First-principles data

Compound & System & Method & Remark & ¹¹⁵In NMR quadrupolar coupling parameter C_Q [MHz] & Quadrupolar asymmetry \\
\hline
underdense amorphous InGaZnO$_{4}$ of density 5.24 g/cm³ & In atom (with a share of the trapped electrons; neighbours O at 2.07, 2.13 and 2.21 Å; nearest metal In at 2.84 Å; 1.78 Å from the defect) at an O vacancy holding one H (charge -1; as H on metal; the missing O was bonded to 2 In and 1 Zn; nearest metals In at 1.6 Å, In at 1.8 Å, Zn at 2.2 Å, Zn at 2.6 Å and In at 3.4 Å) & HSE06 on r2SCAN geometries & such values missed their lab check, which had only other elements; a learned potential made the glass; metals trap two of the electrons, and in HSE06 such forms are almost never as stable as charge +1 & 214 & 0.78 \\